Calculated properties

monoclinic AlGa<sub>3</sub>S<sub>4</sub>Te<sub>2</sub> (Cm, #8) / WC / energy relative to the composition-weighted average of Ga<sub>2</sub>S<sub>2</sub>Te and Al<sub>2</sub>S<sub>2</sub>Te in their I41md forms 0.090 meV per atom
monoclinic AlGaS<sub>2</sub>Te (Cc, #9) / MS1 / energy relative to the composition-weighted average of Ga<sub>2</sub>S<sub>2</sub>Te and Al<sub>2</sub>S<sub>2</sub>Te in their I41md forms -1.278 meV per atom